Crystal & Functional & Remark & Result \\
\hline
BaF2 (111) (Fm-3m)/SnSe2 (0001) (P-3m1) interface & r2SCAN+rVV10 & - & work of separation 0.232 J/m^2; shortest interatomic distance across the interface 3.07 Å; interface dipole -0.139 eV \\
NaF (100) (Fm-3m)/CaO (100) (Fm-3m) interface & r2SCAN+rVV10 & - & work of separation 0.286 J/m^2; shortest interatomic distance across the interface 2.65 Å; interface dipole -0.398 eV \\
Pt (100) (Fm-3m)/Cu3Sn (021) (Pmmn) interface, fit 4 & r2SCAN+rVV10 & - & work of separation 3.86 J/m^2; shortest interatomic distance across the interface 2.50 Å; interfacial contact potential 1.29 eV \\
interface between V (110) and TiN (110) & r2SCAN+rVV10 & - & work of separation 4.47 J/m^2; work of adhesion (capped at twice the metal surface energy) 4.47 J/m^2; equilibrium contact angle 58.1 degrees; equilibrium interfacial distance d0 1.40 Å \\
Fm-3m CaO(100) on P-3m1 La2O3(0001) & r2SCAN+rVV10 & - & work of separation 0.948 J/m^2; shortest interatomic distance across the interface 2.35 Å; interface dipole -0.722 eV \\
GaAs (110) (F-43m)/YScO3 (001) (Pnma) interface & r2SCAN+rVV10 & - & work of separation 1.45 J/m^2; shortest interatomic distance across the interface 1.93 Å; interface dipole 1.09 eV \\
Rb2PtCl6 (111) (Fm-3m)/Tl2PtCl6 (111) (Fm-3m) interface & r2SCAN+rVV10 & - & work of separation 0.379 J/m^2; shortest interatomic distance across the interface 3.47 Å; interface dipole -0.506 eV \\
PbS (100) (Fm-3m)/GaAs (110) (F-43m) interface & r2SCAN+rVV10 & - & work of separation 0.393 J/m^2; shortest interatomic distance across the interface 2.39 Å; interface dipole -0.868 eV \\
BiGaO3 (100) (Pcca)/HfO2 (100) (Pca21) interface & r2SCAN+rVV10 & - & work of separation 2.13 J/m^2; shortest interatomic distance across the interface 1.96 Å; interface dipole -1.77 eV \\
Fm-3m NdTe(100) on F-43m SiC(110) & r2SCAN+rVV10 & this method failed a lab check: work of separation & work of separation 2.05 J/m^2 \\
K2O (111) (Fm-3m)/Pd3P2S8 (0001) (P-3m1) interface & r2SCAN+rVV10 & - & work of separation 0.619 J/m^2; shortest interatomic distance across the interface 1.66 Å; interface dipole -3.44 eV \\
PbSe (100) (Fm-3m)/KCl (100) (Fm-3m) interface & r2SCAN+rVV10 & - & work of separation 0.439 J/m^2; shortest interatomic distance across the interface 3.26 Å; interface dipole 0.847 eV \\
PtCoO2 (0001) (R-3m)/LaMg (100) (Pm-3m) interface, fit 3 & r2SCAN+rVV10 & - & work of separation 6.61 J/m^2; shortest interatomic distance across the interface 2.33 Å; interfacial contact potential 2.75 eV \\
I4/mmm In(101) on Fm-3m PbF2(111), fit 3 & r2SCAN+rVV10 & this method failed a lab check: work of separation & work of separation 0.407 J/m^2 \\
NbN (100) (Fm-3m)/NiB (010) (Cmcm) interface & r2SCAN+rVV10 & - & work of separation 2.08 J/m^2; shortest interatomic distance across the interface 2.03 Å; interfacial contact potential -1.94 eV \\
PtSe2 (0001) (P-3m1)/WS2 (0001) (P63/mmc) interface & r2SCAN+rVV10 & this method failed a lab check: work of separation & work of separation 0.300 J/m^2 \\